DFT results

With DFT-r2SCAN, we obtain for the (001) face of tetragonal Mn2Pd3 (I4/mmm, no. 139) (remark: on (001), next to Pd) a barrier to splitting gaseous O2 in r2SCAN of 0.03 eV, a barrier to splitting adsorbed O2 in r2SCAN of 0.666 eV, a transition-state energy for splitting O2 in r2SCAN of 0.03 eV and an energy of O2's fragments side by side in r2SCAN of -0.35 eV.